Calculated properties

1. α-As2Se3, Cd_As center, on the 4e site with 3 Se neighbours at a mean 2.42 Å: HSE d_min(Cd–Se), q = +3 2.65 Å, Δr(Cd) from the lattice site, q = +3 2.31 Å, d_min(Cd–Se), q = +1 2.58 Å, Δr(Cd) from the lattice site, q = +1 1.40 Å, d_min(Cd–Se), q = -1 2.58 Å, Δr(Cd) from the lattice site, q = -1 0.33 Å